DFT results

Crystal  System  Theory  Remark  Nuclear quadrupole coupling constant C_Q of ¹⁷O [MHz]
a-InGaZnO4 cooled at a rate of 270 × 10¹² K/s  O atom (bonded to 1 In and 3 Zn; 2.90 Å from the defect) at interstitial H (charge -1; as H on metal; nearest metals Zn at 1.7 Å, In at 1.9 Å, Zn at 2.6 Å, Ga at 2.8 Å and Ga at 3.0 Å)  LAK on r2SCAN geometries  such values missed their lab check; a learned potential made the glass; usually not the lowest form at this charge  -2.21